Calculated properties

With hybrid DFT (HSE06), we obtain for a substitutional Li impurity at the In site (Li_In) in c-In₂O₃ (charge -1, spin 1/2, on the In site with 6 O at a mean 2.19 Å, about C1 symmetry, nucleus: In with 6 O at 2.13 to 2.26 Å, 2.26 Å from the atom with the most spin) (remark: this charge is never the stable one; the isotropic part lacks core polarization) an A(¹¹⁵In) principal value (smallest in magnitude) of -63.9 MHz, a principal ¹¹⁵In hyperfine coupling constant of intermediate magnitude of -66.4 MHz and a largest-magnitude principal value of the ¹¹⁵In hyperfine tensor of -72.4 MHz.

With hybrid DFT (HSE06), we obtain for a substitutional Re impurity at the Ga site (Re_Ga) in InGaZnO₄ (P2/m, monoclinic) (Ga and Zn ordered in rows, charge +3, spin 1/2, about Cs symmetry, nucleus: In with 6 O at 2.11 to 2.36 Å, 3.72 Å from the atom with the most spin, mean of 2 alike) (remark: the isotropic part lacks core polarization) an A(¹¹⁵In) principal value (smallest in magnitude) of 9.94 MHz, a principal ¹¹⁵In hyperfine coupling constant of intermediate magnitude of 10.2 MHz and a largest-magnitude principal value of the ¹¹⁵In hyperfine tensor of 13.7 MHz.